Measurements on bulk ZrSiO4 (amorphous) find a band gap of 6.0 eV. We ran DFT (PBE) on the (001) surface of reidite (ZrSiO4) (I41/a) (8.0 Å film) and found that its calculated energy band gap is 4.03 eV. When the (10-10) surface of hexagonal-diamond Ge (P63/mmc) (6.9 Å film, hydrogen-capped) is calculated with rSCAN, the ionisation energy is 4.67 eV. We ran DFT (LDA) on a sheet of In2Ga4Se3S3 (Cm) (1 layer) (remark: doubtful: it includes the strain energy of another functional's geometry) and found that its ΔEf is -0.55 eV/atom. We ran DFT (PBE) on the P_Se defect (site 3 of 3) in In2Ga2Se3Te (P3m1) (P doping level: 16.7%) (remark: doubtful) and found that its net magnetic moment of the simulation cell (spin only) is 0.101 μ_B and its maximum local spin moment is 0.021 μ_B. We ran DFT (PBE) on CdZn4STe4 (Imm2) and found that its average volume per atom is 28.7 Å³/atom. We ran DFT (LDA) on a sheet of alpha-SnO (1L) and found that its cleaving energy is 0.57 J/m². When the O_i× defect in hexagonal ReB2 (P6_3/mmc) (24 atoms per supercell) is calculated with DFT (PBEsol), the electronic DOS in a window of about ±0.4 eV centered on the Fermi energy is 0.194 states/eV per atom. When the (010) surface plane of ordered Ge0.5Si0.5O2 (P2_1/c) (4.3 Å thick film) is calculated with DFT (PBEsol), the electron affinity (EA) is 5.48 eV. When the v_Ge× defect (site 3 of 3) in ordered Ge0.3Si0.7 (R3m) (30-atom simulation cell, Si-rich chemical potentials) is calculated with DFT (PBE), the formation enthalpy is 3.48 eV. When the (001) surface plane of niobium telluride Nb5Te4 (I4/m) (3.6 Å thick film) is calculated with DFT (PBE) (remark: doubtful: it includes the strain energy of another functional's geometry), the E_surf is 1.01 J/m². We ran HSE06@PBE on the (11-20) surface plane of wurtzite BP (P6_3mc) (11.2 Å thick film) and found that its electron affinity (EA) is 4.17 eV. When the titanium tungsten vanadium oxide Ti2WVO8 (Cm) is calculated with hybrid DFT (HSE06), the maximum local spin moment is 1.462 μ_B.